Computed values

With r²SCAN, we obtain for an interstitial O2 molecule in amorphous In-Ga-Zn oxide (In:Ga:Zn = 1:1:2) (charge -1, as a superoxide ion, with O bonded to Ga at 2.10 Å, In at 2.38 Å, and O bonded to Zn at 2.06 Å) (remark: a learned potential made the glass) an interatomic distance in the O–O bond of 1.315 Å, a harmonic wavenumber of the highest localised defect vibration (host immobilised) of 1200 1/cm and an average net Bader charge on that O of -0.41 e.